{"compound": "Pd8GeTe2", "space_group": "C2/m", "method": "r²SCAN", "density of states at the Fermi level with spin-orbit coupling [per eV per atom]": 0.37}
{"compound": "Zr5Ge3N", "space_group": "P63/mcm", "method": "r²SCAN", "average Bader charge of Zr [e]": 1.42, "average Bader charge of Ge [e]": -1.75, "average Bader charge of N [e]": -1.82}
{"compound": "Rh2PtSb", "space_group": "Immm", "method": "r²SCAN", "absorption cross section per unit volume of a small sphere in water from 400 to 700 nm [μm²/μm³]": 15, "absorption cross section per unit volume of a small sphere in water from 700 to 1350 nm [μm²/μm³]": 4.0}
{"compound": "CaRuB", "space_group": "P-6m2", "method": "r²SCAN", "DOS at EF [per eV per atom]": 0.31}